DFT results

the aqueous cleavage of the W-O bond of WO2(OH)-OWO2OH (a cluster model of WO3) by acetic acid, 3 further explicit waters, etchant at 1 mol/L, a path on which the metal first binds the new group by LC-ωPBE-D3(BJ)/SMD//B3LYP-D4 (remark: this method missed its lab check; includes the metal's uptake of water; the metal may hold too few waters; forms with a further bridge, which can be much lower, were left out) => relative Gibbs energy of the pre-reactive complex (25 °C, separated reactants as zero) -36.0 kJ mol⁻¹, ΔG_TS1 relative to the sum of the isolated reactants (W–O bond making, T = 25 °C) 2.2 kJ mol⁻¹, Gibbs free energy of the first intermediate (bond intact, new non-water ligand on the metal) relative to the separated reactants at 25 °C -30.1 kJ mol⁻¹, ΔG of TS2 vs. separated reactants (H transfer, 25 °C) -9.1 kJ mol⁻¹, Gibbs free energy change at 25 °C from the separated reactants to the second intermediate, with the bond intact and a new non-water ligand on the metal center -10.3 kJ mol⁻¹, product-complex free energy at 25 °C, referenced to the free reactants 7.7 kJ mol⁻¹
oxidative attack of H₂O₂ on the Si–Si bond of the SiGeSn model cluster Si(SiH₃)(SnH₃)(OH)-SiH₃ in aqueous solution, oxidation in a single elementary step, 1 molar etchant, 3 more waters included explicitly by r2SCAN-D4/SMD//B3LYP-D4 (remark: this method missed its lab check) => relative Gibbs energy of the pre-reactive complex (25 °C, separated reactants as zero) 17.2 kJ mol⁻¹, Gibbs energy of the transition state relative to the separated reactants (2 Si-O bonds form, Si-Si breaks, O-O breaks and 4 H transfers, 25 °C) 77.4 kJ/mol, product-complex free energy at 25 °C, referenced to the free reactants -489.5 kJ mol⁻¹
the aqueous cleavage of the Si-Br bond of Si(SiH3)3-Br (a cluster model of silicon after a halogen's etch) by H3PO4, 3 further explicit waters, etchant at 1 mol/L, associative path by PBE0-D3(BJ)/SMD//B3LYP-D4 (remark: this method missed its lab check) => relative Gibbs energy of the pre-reactive complex (25 °C, separated reactants as zero) 29.8 kJ mol⁻¹, ΔG_TS1 relative to the sum of the isolated reactants (Si–O bond making, T = 25 °C) 31.5 kJ mol⁻¹, ΔG of the adduct intermediate with respect to the separate reactants at 25 °C 23.5 kJ mol⁻¹, product-complex free energy at 25 °C, referenced to the free reactants -9.6 kJ mol⁻¹
the aqueous cleavage of the Si-O bond of Si(OH)F2-OSiH3 (a cluster model of SiO2) by HF2⁻, 3 further explicit waters, etchant at 1 mol/L, associative path by PBE0-D3(BJ)/SMD//B3LYP-D4 (remark: this method missed its lab check) => relative Gibbs energy of the pre-reactive complex (25 °C, separated reactants as zero) 10.9 kJ mol⁻¹, ΔG_TS1 relative to the sum of the isolated reactants (Si–F bond making, T = 25 °C) 30.2 kJ mol⁻¹, ΔG for forming the first intermediate, an adduct, from the separate reactants at 25 °C -1.3 kJ mol⁻¹, Gibbs energy change from the separated reactants to transition state 2 (formation of the Si–F bond accompanied by hydrogen transfer) at 25 °C 36.2 kJ mol⁻¹, Gibbs free energy change from the separated reactants to the second intermediate, an adduct, at 25 °C 19.4 kJ mol⁻¹, ΔG(INT3, adduct) vs. separated reactants at 25 °C 9.8 kJ mol⁻¹
F⁻-induced Si–Ge bond scission in the SiGe model cluster SiH₃-GeH₃ in water, 3 extra explicit H2O, [etchant] = 1 M, associative pathway by PBE0-D3(BJ)/SMD//B3LYP-D4 (remark: this method missed its lab check) => relative Gibbs energy of the pre-reactive complex (25 °C, separated reactants as zero) 35.5 kJ mol⁻¹, ΔG_TS1 relative to the sum of the isolated reactants (Si–F bond making, T = 25 °C) 56.6 kJ mol⁻¹, ΔG for forming the first intermediate, an adduct, from the separate reactants at 25 °C 47.4 kJ mol⁻¹, ΔG of the second intermediate vs. separated reactants (bond broken, new group bound to the center, 25 °C) 68.4 kJ mol⁻¹, Gibbs energy at 25 °C of the third reaction intermediate (bond broken, new group bonded to the center) minus that of the separated reactants 66.4 kJ mol⁻¹, Gibbs free energy of the fourth transition state (H transfer) relative to the separated reactants at 25 °C 76.6 kJ mol⁻¹
aqueous cleavage of the Si-Cl bond of Si(OSiH3)2(OH)-Cl (a cluster model of SiO2 with leftover Cl) by water, 3 additional explicit water molecules, pure water, associative mechanism by ωB97M-V/SMD//B3LYP-D4 (remark: this method missed its lab check) => relative Gibbs energy of the pre-reactive complex (25 °C, separated reactants as zero) 13.2 kJ mol⁻¹, ΔG_TS1 relative to the sum of the isolated reactants (Si–O bond making, T = 25 °C) 41.9 kJ mol⁻¹, ΔG of the adduct intermediate with respect to the separate reactants at 25 °C 26.7 kJ mol⁻¹, relative Gibbs energy of TS2 at 25 °C (Si-Cl cleavage and 2 H transfers, separated reactants set to zero) 28.3 kJ mol⁻¹, product-complex free energy at 25 °C, referenced to the free reactants -21.7 kJ mol⁻¹
acid hydrolysis of the Si–N bond of Si(OH)₂-NH in the Si(OH)₂NH(SiH₂NH)₂ ring (silicon nitride cluster model) with H₃O⁺ in aqueous solution, 3 extra explicit H2O, [etchant] = 1 M, associative pathway by LC-ωPBE-D3(BJ)/SMD//B3LYP-D4 (remark: this method missed its lab check) => relative Gibbs energy of the pre-reactive complex (25 °C, separated reactants as zero) 19.0 kJ mol⁻¹, ΔG_TS1 relative to the sum of the isolated reactants (Si–O bond making, T = 25 °C) 36.9 kJ mol⁻¹, ΔG for forming the first intermediate, an adduct, from the separate reactants at 25 °C 24.4 kJ mol⁻¹, Gibbs free energy change from the separated reactants to the second intermediate, an adduct, at 25 °C 43.2 kJ mol⁻¹, product-complex free energy at 25 °C, referenced to the free reactants -44.9 kJ mol⁻¹
aqueous cleavage of the Al-O bond of [Al(OH)3-OSi(OH)3]⁻ (a cluster model of a silicate of Al) by HF with H3O⁺, extra explicit H2O: 3, etchant: 1 mol/L, preassociated, pathway: metal binds incoming ligand first by LC-ωPBE-D3(BJ)/SMD//B3LYP-D4 (remark: this method missed its lab check; includes the metal's uptake of water; the metal may hold too few waters; forms with a further bridge, which can be much lower, were left out) => relative Gibbs energy of the pre-reactive complex (25 °C, separated reactants as zero) -41.5 kJ mol⁻¹, ΔG_TS1 relative to the sum of the isolated reactants (Al–F bond making, T = 25 °C) -10.9 kJ mol⁻¹, Gibbs free energy of the first intermediate (bond intact, new non-water ligand on the metal) relative to the separated reactants at 25 °C -74.4 kJ mol⁻¹, Gibbs free energy change at 25 °C from the separated reactants to the second intermediate, with the bond intact and a new non-water ligand on the metal center -44.2 kJ mol⁻¹, ΔG(separated reactants → Al-O cleavage TS3) at 25 °C -28.4 kJ mol⁻¹, product-complex free energy at 25 °C, referenced to the free reactants -57.6 kJ mol⁻¹
Si–Si bond cleavage in the silicon cluster model Si(SiH₃)(OH)₂-SiH₃ by HF₂⁻ in the presence of NH₄⁺ in aqueous solution, associative mechanism, 3 additional explicit waters, preformed etchant complex at 1 mol/L by LC-ωPBE-D3(BJ)/SMD//B3LYP-D4 (remark: this method missed its lab check) => relative Gibbs energy of the pre-reactive complex (25 °C, separated reactants as zero) 10.9 kJ mol⁻¹, ΔG_TS1 relative to the sum of the isolated reactants (Si–F bond making, T = 25 °C) 49.9 kJ mol⁻¹, ΔG of the adduct intermediate with respect to the separate reactants at 25 °C 35.7 kJ mol⁻¹, G_TS2 − ΣG(isolated reactants) at 25 °C (cleavage of the Si–Si bond and transfer of H) 74.6 kJ mol⁻¹, product-complex free energy at 25 °C, referenced to the free reactants -96.7 kJ mol⁻¹
the aqueous cleavage of the Si-C bond of SiF3-CH(SiH3)2 (a cluster model of SiC or SiCO) by HF, 3 further explicit waters, etchant at 1 mol/L, associative path by ωB97M-V/SMD//B3LYP-D4 (remark: this method missed its lab check) => relative Gibbs energy of the pre-reactive complex (25 °C, separated reactants as zero) 28.2 kJ mol⁻¹, Gibbs free energy difference ΔG at 25 °C of transition state 1 (Si-F formation accompanied by H transfer) with respect to the sum of the isolated reactants 29.6 kJ mol⁻¹, ΔG of the adduct intermediate with respect to the separate reactants at 25 °C 7.1 kJ mol⁻¹, Gibbs energy of the second transition state relative to the separated reactants (Si-O forms, Si-C breaks and 2 H transfers, 25 °C) 148.4 kJ/mol, product-complex free energy at 25 °C, referenced to the free reactants -63.8 kJ mol⁻¹
the aqueous cleavage of the Si-Ge bond of Si(OSiH3)2(GeH3)-GeH3 (a cluster model of SiGe under its native oxide) by F⁻, 3 further explicit waters, etchant at 1 mol/L, associative path by ωB97M-V/C-PCM//B3LYP-D4 (remark: this method missed its lab check) => relative Gibbs energy of the pre-reactive complex (25 °C, separated reactants as zero) 50.3 kJ mol⁻¹, ΔG for forming the first intermediate, an adduct, from the separate reactants at 25 °C 16.6 kJ mol⁻¹, relative free energy of TS2 at 25 °C (Si-Ge cleavage, separated reactants taken as zero) 31.1 kJ mol⁻¹, ΔG of the second intermediate vs. separated reactants (bond broken, new group bound to the center, 25 °C) 13.8 kJ mol⁻¹, Gibbs energy at 25 °C of the third reaction intermediate (bond broken, new group bonded to the center) minus that of the separated reactants 24.3 kJ mol⁻¹, product-complex free energy at 25 °C, referenced to the free reactants -82.0 kJ mol⁻¹
aqueous-phase H₂O₂ oxidation of the SiH(SiH₃)(OH)-SiH₃ cluster model of Si at its Si-Si bond, oxidation in a single elementary step, 1 molar etchant, 3 more waters included explicitly by ωB97M-V/C-PCM//B3LYP-D4 (remark: this method missed its lab check) => relative Gibbs energy of the pre-reactive complex (25 °C, separated reactants as zero) 25.3 kJ mol⁻¹, Gibbs energy of the transition state relative to the separated reactants (2 Si-O bonds form, Si-Si breaks, O-O breaks and 2 H transfers, 25 °C) 111.1 kJ/mol, product-complex free energy at 25 °C, referenced to the free reactants -514.1 kJ mol⁻¹
combined attack of HF and H₃O⁺ on a Sc(OH)₂(H₂O)-NHSc(OH)₂(H₂O) cluster representing ScN with Sc–N bond rupture in aqueous medium, extra explicit H2O: 3, etchant: 1 mol/L, preassociated, pathway: metal binds incoming ligand first by LC-ωPBE-D3(BJ)/SMD//B3LYP-D4 (remark: this method missed its lab check; includes the metal's uptake of water; the metal may hold too few waters; forms with a further bridge, which can be much lower, were left out) => relative Gibbs energy of the pre-reactive complex (25 °C, separated reactants as zero) -150.0 kJ mol⁻¹, ΔG_TS1 relative to the sum of the isolated reactants (Sc–F bond making, T = 25 °C) -107.9 kJ mol⁻¹, Gibbs free energy of the intermediate (bond intact, new non-water ligand on the metal) relative to the separated reactants at 25 °C -177.5 kJ mol⁻¹, product-complex free energy at 25 °C, referenced to the free reactants -203.7 kJ mol⁻¹
aqueous reaction Si(OH)₃-NH₂ + HF₂⁻ (Si–N scission, SiN_x cluster model), 3 extra explicit H2O, [etchant] = 1 M, associative pathway by ωB97M-V/SMD//B3LYP-D4 (remark: this method missed its lab check) => relative Gibbs energy of the pre-reactive complex (25 °C, separated reactants as zero) 11.7 kJ mol⁻¹, ΔG_TS1 relative to the sum of the isolated reactants (Si–F bond making, T = 25 °C) 30.6 kJ mol⁻¹, ΔG of the adduct intermediate with respect to the separate reactants at 25 °C -35.4 kJ mol⁻¹, relative free energy of TS2 at 25 °C (Si-N cleavage, separated reactants taken as zero) -23.1 kJ mol⁻¹, product-complex free energy at 25 °C, referenced to the free reactants -43.4 kJ mol⁻¹
aqueous cleavage of the Si-O bond of Si(OSiH3)2(SiH3)-OSiH3 (a cluster model of silicon's native oxide) by HF, 3 extra explicit H2O, [etchant] = 1 M, associative pathway by ωB97M-V/SMD//B3LYP-D4 (remark: this method missed its lab check) => relative Gibbs energy of the pre-reactive complex (25 °C, separated reactants as zero) 38.3 kJ mol⁻¹, ΔG‡(TS1) relative to separated reactants (Si–F formation + 2 H transfers, 25 °C) 57.9 kJ mol⁻¹, ΔG of the adduct intermediate with respect to the separate reactants at 25 °C 53.8 kJ mol⁻¹, G(TS2) − G(separated reactants) for Si–O bond breaking with H transfer at 25 °C 56.3 kJ mol⁻¹, product-complex free energy at 25 °C, referenced to the free reactants 28.8 kJ mol⁻¹
the aqueous cleavage of the Ge-H bond of GeH2(GeH3)-H (a cluster model of germanium) by OH⁻, 3 further explicit waters, etchant at 1 mol/L, direct path with no adduct by ωB97M-V/C-PCM//B3LYP-D4 (remark: this method missed its lab check) => relative Gibbs energy of the pre-reactive complex (25 °C, separated reactants as zero) 40.1 kJ mol⁻¹, G(intermediate) − G(separated reactants) at 25 °C (bond broken, new group on the center) 117.0 kJ mol⁻¹, ΔG of TS2 vs. separated reactants (H transfer, 25 °C) 120.7 kJ mol⁻¹, product-complex free energy at 25 °C, referenced to the free reactants 17.1 kJ mol⁻¹
aqueous reaction Si(OH)₃-NH₂ + OH⁻ (Si–N scission, SiN_x cluster model), no further explicit waters, etchant at 1 mol/L, associative path by ωB97M-V/SMD//B3LYP-D4 (remark: this method missed its lab check; with so few waters the separated reactants lie too high, so the etchant seems too reactive) => relative Gibbs energy of the pre-reactive complex (25 °C, separated reactants as zero) -44.3 kJ mol⁻¹, ΔG_TS1 relative to the sum of the isolated reactants (Si–O bond making, T = 25 °C) 40.9 kJ mol⁻¹, ΔG of the adduct intermediate with respect to the separate reactants at 25 °C -19.0 kJ mol⁻¹, product-complex free energy at 25 °C, referenced to the free reactants -81.8 kJ mol⁻¹
the aqueous cleavage of the Si-O bond of Si(CH3)(OH)2-OSiH3 (a cluster model of a low-k organosilicate) by OH⁻ with N(CH3)4⁺, 3 further explicit waters, etchant at 1 mol/L, its parts already together, associative path by PBE0-D3(BJ)/SMD//B3LYP-D4 (remark: this method missed its lab check) => relative Gibbs energy of the pre-reactive complex (25 °C, separated reactants as zero) -19.4 kJ mol⁻¹, ΔG_TS1 relative to the sum of the isolated reactants (Si–O bond making, T = 25 °C) 46.5 kJ mol⁻¹, ΔG of the adduct intermediate with respect to the separate reactants at 25 °C 30.2 kJ mol⁻¹, relative free energy of TS2 at 25 °C (Si-O cleavage, separated reactants taken as zero) 34.2 kJ mol⁻¹, product-complex free energy at 25 °C, referenced to the free reactants -29.4 kJ mol⁻¹
aqueous Si–H oxidation of SiF₃-H with peracetic acid as the oxidant, microsolvated by 3 additional H2O, c(etchant) = 1 mol/L, oxidation in multiple steps by ωB97M-V/C-PCM//B3LYP-D4 (remark: this method missed its lab check) => relative Gibbs energy of the pre-reactive complex (25 °C, separated reactants as zero) 30.1 kJ mol⁻¹, Gibbs free energy difference ΔG at 25 °C of transition state 1 (Si-O formation accompanied by H transfer) with respect to the sum of the isolated reactants 32.3 kJ mol⁻¹, ΔG of the adduct intermediate with respect to the separate reactants at 25 °C 31.8 kJ mol⁻¹, product-complex free energy at 25 °C, referenced to the free reactants -427.6 kJ mol⁻¹
Cl⁻-induced Zr–O bond scission in the ZrO₂ model cluster Zr(OH)₃-OZr(OH)₃ in water, 3 additional explicit H₂O, etchant at 1 mol L⁻¹, path starting with binding of the new group at the metal center by PBE0-D3(BJ)/SMD//B3LYP-D4 (remark: this method missed its lab check; includes the metal's uptake of water; the metal may hold too few waters; forms with a further bridge, which can be much lower, were left out) => relative Gibbs energy of the pre-reactive complex (25 °C, separated reactants as zero) -42.3 kJ mol⁻¹, ΔG_TS1 relative to the sum of the isolated reactants (Zr–Cl bond making, T = 25 °C) -21.1 kJ mol⁻¹, Gibbs free energy of the intermediate (bond intact, new non-water ligand on the metal) relative to the separated reactants at 25 °C -48.1 kJ mol⁻¹, relative free energy of TS2 at 25 °C (Zr-O cleavage, separated reactants taken as zero) -3.3 kJ mol⁻¹, product-complex free energy at 25 °C, referenced to the free reactants -12.5 kJ mol⁻¹
the aqueous cleavage of the Si-Ge bond of SiH3-GeH3 (a cluster model of SiGe) by water, 3 further explicit waters, in pure water, direct path with no adduct by LC-ωPBE-D3(BJ)/SMD//B3LYP-D4 (remark: this method missed its lab check) => relative Gibbs energy of the pre-reactive complex (25 °C, separated reactants as zero) 20.5 kJ mol⁻¹, Gibbs energy of the first transition state relative to the separated reactants (Si-O forms, Si-Ge breaks and 2 H transfers, 25 °C) 117.9 kJ/mol, G(intermediate) − G(separated reactants) at 25 °C (bond broken, new group on the center) 111.6 kJ mol⁻¹, product-complex free energy at 25 °C, referenced to the free reactants -36.2 kJ mol⁻¹
hydrolysis of the Ge-Ge bond in Ge(GeH₃)₂(OH)-GeH₃ (a cluster model of germanium) in aqueous solution, +3 explicit H2O, pure H2O, direct, no adduct by LC-ωPBE-D3(BJ)/SMD//B3LYP-D4 (remark: this method missed its lab check) => relative Gibbs energy of the pre-reactive complex (25 °C, separated reactants as zero) 12.1 kJ mol⁻¹, G(intermediate) − G(separated reactants) at 25 °C (bond broken, new group on the center) 142.1 kJ mol⁻¹, product-complex free energy at 25 °C, referenced to the free reactants 15.3 kJ mol⁻¹
OH⁻-mediated Ge–Si bond breaking with N(CH₃)₄⁺ participation in the SiGe model compound GeH₂(SiH₃)-SiH₃ in water, with 3 extra waters treated explicitly, 1 mol L⁻¹ preassembled etchant, direct pathway involving no adduct by ωB97M-V/SMD//B3LYP-D4 (remark: this method missed its lab check) => relative Gibbs energy of the pre-reactive complex (25 °C, separated reactants as zero) 24.7 kJ mol⁻¹, G(intermediate) − G(separated reactants) at 25 °C (bond broken, new group on the center) 100.5 kJ mol⁻¹, ΔG of TS2 vs. separated reactants (H transfer, 25 °C) 115.1 kJ mol⁻¹, product-complex free energy at 25 °C, referenced to the free reactants 16.1 kJ mol⁻¹
the aqueous cleavage of the Si-O bond of SiF2-O in the ring SiF2O(SiH2O)3 (a cluster model of SiO2) by water (helped by H3PO4), 3 further explicit waters, etchant at 1 mol/L, associative path by LC-ωPBE-D3(BJ)/SMD//B3LYP-D4 (remark: this method missed its lab check) => relative Gibbs energy of the pre-reactive complex (25 °C, separated reactants as zero) 19.5 kJ mol⁻¹, ΔG_TS1 relative to the sum of the isolated reactants (Si–O bond making, T = 25 °C) 46.0 kJ mol⁻¹, ΔG for forming the first intermediate, an adduct, from the separate reactants at 25 °C 27.4 kJ mol⁻¹, free energy of the second transition state (2 hydrogen transfers) with respect to the isolated reactants at 25 °C 38.9 kJ mol⁻¹, Gibbs free energy change from the separated reactants to the second intermediate, an adduct, at 25 °C 29.6 kJ mol⁻¹, G(TS3) − G(separated reactants) at 25 °C for Si–O bond breaking with 2 H transfers 47.8 kJ mol⁻¹
cleavage of the Ga–O bond of [Ga(OH)₃-OSi(OH)₃]⁻ (a cluster model for gallium silicate) by HF₂⁻ in water, 3 additional explicit H₂O, etchant at 1 mol L⁻¹, path starting with binding of the new group at the metal center by ωB97M-V/C-PCM//B3LYP-D4 (remark: this method missed its lab check; continuum solvation is poor at so high a charge; includes the metal's uptake of water; the metal may hold too few waters; forms with a further bridge, which can be much lower, were left out) => relative Gibbs energy of the pre-reactive complex (25 °C, separated reactants as zero) 4.1 kJ mol⁻¹, Gibbs free energy difference ΔG at 25 °C of transition state 1 (Ga-F formation accompanied by H transfer) with respect to the sum of the isolated reactants 19.3 kJ mol⁻¹, Gibbs free energy of the first intermediate (bond intact, new non-water ligand on the metal) relative to the separated reactants at 25 °C -13.7 kJ mol⁻¹, Gibbs energy of the Ga–F bond-forming transition state (TS2) at 25 °C measured from the reactants at infinite separation 1.9 kJ mol⁻¹, Gibbs free energy change at 25 °C from the separated reactants to the second intermediate, with the bond intact and a new non-water ligand on the metal center -7.3 kJ mol⁻¹, ΔG(separated reactants → Ga-O cleavage TS3) at 25 °C 29.2 kJ mol⁻¹
HCl attack on an InCl₂(H₂O)-SbH₂ cluster representing InSb with In–Sb bond rupture in aqueous medium, extra explicit H2O: 3, etchant: 1 mol/L, preassociated, pathway: metal binds incoming ligand first by r2SCAN-D4/SMD//B3LYP-D4 (remark: this method missed its lab check; includes the metal's uptake of water; the metal may hold too few waters) => relative Gibbs energy of the pre-reactive complex (25 °C, separated reactants as zero) 8.7 kJ mol⁻¹, ΔG_TS1 relative to the sum of the isolated reactants (In–Cl bond making, T = 25 °C) 27.5 kJ mol⁻¹, Gibbs free energy of the first intermediate (bond intact, new non-water ligand on the metal) relative to the separated reactants at 25 °C -11.3 kJ mol⁻¹, free energy of the second transition state (2 hydrogen transfers) with respect to the isolated reactants at 25 °C 66.9 kJ mol⁻¹, Gibbs free energy change at 25 °C from the separated reactants to the second intermediate, with the bond intact and a new non-water ligand on the metal center 25.1 kJ mol⁻¹, product-complex free energy at 25 °C, referenced to the free reactants 11.0 kJ mol⁻¹
H₃O⁺-mediated Si–O bond hydrolysis in Si(OH)₃–OSi(OH)₃ (SiO₂ cluster model) in aqueous solution, 4 extra explicit H2O, [etchant] = 1 M, associative pathway by ωB97M-V/C-PCM//B3LYP-D4 (remark: this method missed its lab check; probably too high, as the hydronium must stay beside the bond) => relative Gibbs energy of the pre-reactive complex (25 °C, separated reactants as zero) 12.7 kJ mol⁻¹, ΔG_TS1 relative to the sum of the isolated reactants (Si–O bond making, T = 25 °C) 63.5 kJ mol⁻¹, ΔG for forming the first intermediate, an adduct, from the separate reactants at 25 °C 61.6 kJ mol⁻¹, Gibbs free energy change from the separated reactants to the second intermediate, an adduct, at 25 °C 70.2 kJ mol⁻¹, ΔG(INT3, adduct) vs. separated reactants at 25 °C 81.6 kJ mol⁻¹, ΔG(isolated reactants → Si–O cleavage TS4) at 25 °C 81.2 kJ mol⁻¹
aqueous reaction Si(NH₂)₂(OH)-NHSiH₃ + OH⁻ (Si–N scission, SiN_x cluster model), no further explicit waters, etchant at 1 mol/L, associative path by DLPNO-CCSD(T)/CBS//B3LYP-D4 plus ωB97M-V/SMD solvation (remark: this method missed its lab check; with so few waters the separated reactants lie too high, so the etchant seems too reactive) => relative Gibbs energy of the pre-reactive complex (25 °C, separated reactants as zero) -31.9 kJ mol⁻¹, Gibbs free energy difference ΔG at 25 °C of transition state 1 (Si-O formation accompanied by H transfer) with respect to the sum of the isolated reactants 32.9 kJ mol⁻¹, ΔG of the adduct intermediate with respect to the separate reactants at 25 °C -12.4 kJ mol⁻¹, G(TS2) − G(separated reactants) for Si–N bond breaking with H transfer at 25 °C 40.6 kJ mol⁻¹, product-complex free energy at 25 °C, referenced to the free reactants -45.5 kJ mol⁻¹
reaction Sn(OH)₃-OSn(OH)₂CH₃ + H₃PO₄ (aqueous Sn–O cleavage, tin-oxo resist cluster model), 3 additional explicit H₂O, etchant at 1 mol L⁻¹, path starting with binding of the new group at the metal center by ωB97M-V/C-PCM//B3LYP-D4 (remark: this method missed its lab check; includes the metal's uptake of water; the metal may hold too few waters; forms with a further bridge, which can be much lower, were left out) => relative Gibbs energy of the pre-reactive complex (25 °C, separated reactants as zero) -24.7 kJ mol⁻¹, ΔG_TS1 relative to the sum of the isolated reactants (Sn–O bond making, T = 25 °C) -27.0 kJ mol⁻¹, Gibbs free energy of the intermediate (bond intact, new non-water ligand on the metal) relative to the separated reactants at 25 °C -84.2 kJ mol⁻¹, product-complex free energy at 25 °C, referenced to the free reactants -33.3 kJ mol⁻¹
aqueous cleavage of the Si-N bond of Si(OH)2-NH in the ring Si(OH)2NH(SiH2NH) (a cluster model of silicon nitride) by F⁻, 3 extra explicit H2O, [etchant] = 1 M, associative pathway by ωB97M-V/SMD//B3LYP-D4 (remark: this method missed its lab check) => relative Gibbs energy of the pre-reactive complex (25 °C, separated reactants as zero) 23.4 kJ mol⁻¹, ΔG_TS1 relative to the sum of the isolated reactants (Si–F bond making, T = 25 °C) 34.0 kJ mol⁻¹, ΔG of the adduct intermediate with respect to the separate reactants at 25 °C 15.0 kJ mol⁻¹, relative Gibbs energy of TS2 at 25 °C (Si-N cleavage and 2 H transfers, separated reactants set to zero) 18.5 kJ mol⁻¹, product-complex free energy at 25 °C, referenced to the free reactants -67.1 kJ mol⁻¹
oxidative attack of Br₂ on the Ga–Sb bond of the Ga(OH)₂(H₂O)–SbH₂ cluster model of GaSb in water, 3 further explicit waters, etchant at 1 mol/L by ωB97M-V/C-PCM//B3LYP-D4 (remark: this method missed its lab check; includes the metal's uptake of water; the metal may hold too few waters) => relative Gibbs energy of the pre-reactive complex (25 °C, separated reactants as zero) 40.2 kJ mol⁻¹, product-complex free energy at 25 °C, referenced to the free reactants -261.1 kJ mol⁻¹
Ti–N bond scission in Ti(OH)₃-NHTi(OH)₃ (oxidized Ti nitride surface cluster) by aqueous H₂O₂ with retention of the O–O bond, 3 additional explicit H₂O, etchant at 1 mol L⁻¹, path starting with binding of the new group at the metal center by PBE0-D3(BJ)/SMD//B3LYP-D4 (remark: this method missed its lab check; includes the metal's uptake of water; the metal may hold too few waters; forms with a further bridge, which can be much lower, were left out) => relative Gibbs energy of the pre-reactive complex (25 °C, separated reactants as zero) -11.5 kJ mol⁻¹, ΔG_TS1 relative to the sum of the isolated reactants (Ti–O bond making, T = 25 °C) 1.5 kJ mol⁻¹, Gibbs free energy of the first intermediate (bond intact, new non-water ligand on the metal) relative to the separated reactants at 25 °C -6.4 kJ mol⁻¹, ΔG of TS2 vs. separated reactants (H transfer, 25 °C) 7.9 kJ mol⁻¹, Gibbs free energy change at 25 °C from the separated reactants to the second intermediate, with the bond intact and a new non-water ligand on the metal center -15.5 kJ mol⁻¹, free-energy change from the separated reactants to the third intermediate at 25 °C (scissile bond intact, incoming non-water group coordinated to the metal) -56.9 kJ mol⁻¹